Calculated properties

the palladium platinum antimonide Pd₃Pt₄Sb in No. 139 was studied in DFT (r2SCAN), where its plasma frequency equals 3.11 eV, its rms Fermi velocity equals 2.14 ×10⁵ m/s, its resistivity times mean free path equals 13.8 ×10⁻¹⁶ Ω m², its lowest plasma frequency equals 2.87 eV, its highest plasma frequency equals 3.22 eV and its resistivity times mean free path along best axis equals 12.6 ×10⁻¹⁶ Ω m².

VSeBr in No. 12 was studied in r2SCAN+rVV10 shifted to the HSE06 gap, where its refractive index at 589 nm (perpendicular to the bc plane) equals 2.52, its refractive index at 589 nm (along b) equals 3.14 and its refractive index at 589 nm (along c) equals 3.48.

Within DFT (r2SCAN), the calcium aluminum germanide Ca₂AlGe in No. 38 is found to have an elastic constant (C44) of 26.7 GPa, an elastic constant (C55) of 38.4 GPa and an elastic constant (C66) of 43.0 GPa.

Within r2SCAN+rVV10, the potassium cerium thorium telluride K₂CeThTe₄ in No. 10 is found to have a states at Fermi level with spin-orbit coupling of 0.68 per eV per atom.

Within DFT (r2SCAN), KAsSeO₆ in No. 149 is found to have a distance to the next valence band of 0.01 eV.

Within DFT (r2SCAN), ScRh2P2 in I4/mmm is found to have an interband ε2 (0.5 eV) of 34, an interband ε2 (0.75 eV) of 30, an interband ε2 (1 eV) of 27, an interband ε2 (1.25 eV) of 32, an interband ε2 (1.5 eV) of 24 and an interband ε2 (2 eV) of 17.

the scandium manganese cobalt boride Sc₂MnCo₅B₂ in No. 127 was studied in DFT (r2SCAN), where its net moment equals 0.0 μB per atom.

Within DFT (r2SCAN), intermetallic BaRh₂Ga in No. 166 is found to have a states at the Fermi level per eV per atom of its element (Ba 5d) of 0.26, a states at the Fermi level per eV per atom of its element (Rh 4d) of 1.09, a states at the Fermi level per eV per atom of its element (Ga 4s) of 0.036 and a states at the Fermi level per eV per atom of its element (Ga 4p) of 0.45.

intermetallic Ti₂Ta₅ in No. 139 was studied in DFT (r2SCAN), where its volume equals 18 Å³ per atom.

the barium silver germanide Ba₃Ag₂Ge₂ in No. 12 was studied in DFT (r2SCAN), where its electrons per atom (filled shells, Ba 5p) equals 6.0, its band centre from the Fermi level (filled shells, Ba 5p) equals -13.92 eV, its electrons per atom (filled shells, Ag 4d) equals 9.9, its band centre from the Fermi level (filled shells, Ag 4d) equals -4.81 eV, its electrons per atom (filled shells, Ge 4s) equals 1.7 and its band centre from the Fermi level (filled shells, Ge 4s) equals -7.74 eV.

Within DFT (r2SCAN), CaFeOS in P63mc is found to have a mean Bader basin volume (Ca) of 12.6 Å³, a mean Bader basin volume (Fe) of 12.6 Å³, a mean Bader basin volume (O) of 16.8 Å³ and a mean Bader basin volume (S) of 26.0 Å³.

Within DFT (r2SCAN), the barium iron nitride BaFeN₂ in No. 64 is found to have a largest spin moment within a sphere of 2.51 μB, a mean spin splitting in the top 1 eV of filled states of 0.012 eV, a mean spin splitting in the bottom 1 eV of empty states of 0.024 eV and a best other order less best altermagnet of -1.7 meV per magnetic atom.

Within DFT (r2SCAN), the lanthanum magnesium silicide La₂Mg₆Si₃ in No. 189 is found to have a permittivity at 633 nm (ε1) of 3.0 and a permittivity at 633 nm (ε2) of 33.

Within DFT (r2SCAN), Ca4IrIn in C2/c is found to have an interband ε2 (3 eV) of 7.0 and an interband ε2 (5 eV) of 4.6.

tantalum oxyphosphate in No. 62 was studied in GW (G0W0 from r2SCAN), where its calculated band gap equals 5.4 eV.

Within DFT (r2SCAN), intermetallic MgFe₃Pd₁₂ in No. 123 is found to have an energy of formation of -0.2 eV per atom.

Within r2SCAN+rVV10 shifted to the HSE06 gap, C6H4N2O5 in P212121 is found to have a refractive index at long wavelengths of 1.90, an electronic permittivity of 3.61, a refractive index at 589 nm of 2.03, a birefringence at long wavelengths of 0.315, a birefringence at 589 nm of 0.454 and a Abbe number of 7.2.

Within DFT (r2SCAN), the calcium lanthanum rhodium oxide Ca₂LaRhO₆ in No. 14 is found to have a states at the Fermi level per eV per atom of its element (Ca 3d) of 0.017, a states at the Fermi level per eV per atom of its element (La 5d) of 0.036, a states at the Fermi level per eV per atom of its element (La 4f) of 0.014, a states at the Fermi level per eV per atom of its element (Rh 4d) of 0.79 and a states at the Fermi level per eV per atom of its element (O 2p) of 0.11.

Within r2SCAN+rVV10 shifted to the HSE06 gap, C₂₂H₁₇N in No. 5 is found to have an onset of direct absorption at 1 per μm of 3.61 eV, a calculated onset above band gap of 0.02 eV, an onset of direct absorption at 10 per μm of 3.62 eV, a direct absorption at 589 nm of 0.00 per μm and an efficiency of an ideal solar cell 0.5 μm thick by direct absorption of 0.8 %.

the titanium tantalum aluminum carbide TiTaAlC in No. 187 was studied in DFT (r2SCAN), where its quadrupole coupling size (Ta) equals 974 MHz, its highest NQR line (Ta) equals 209 MHz, its field gradient Vzz (C) equals 0.21 ×10²¹ V/m² and its field gradient's asymmetry (C) equals 0.00.

the samarium erbium sulfide SmEr₃S₆ in No. 11 was studied in DFT (r2SCAN), where its shear modulus equals 38.1 GPa, its Young's modulus equals 98.6 GPa, its Poisson ratio equals 0.29, its density equals 6.12 g/cm³, its hydrostatic bulk modulus equals 79.7 GPa and its universal anisotropy index equals 0.28.

the niobium vanadium oxide NbVO₄ in No. 5 was studied in r2SCAN+U, where its net moment equals 0.3 μB per atom.

C₄H₆ClLiO₆ in No. 2 was studied in r2SCAN+rVV10, where its elastic constant (C11) equals 26.2 GPa, its elastic constant (C12) equals 11.9 GPa, its elastic constant (C13) equals 10.5 GPa, its elastic constant (C22) equals 25.4 GPa, its elastic constant (C23) equals 9.9 GPa and its elastic constant (C33) equals 28.2 GPa.

Within DFT (r2SCAN), intermetallic MgPt₂Cu in No. 123 is found to have a mean Bader charge (Mg) of 1.64 e, a mean Bader charge (Pt) of -0.92 e and a mean Bader charge (Cu) of 0.19 e.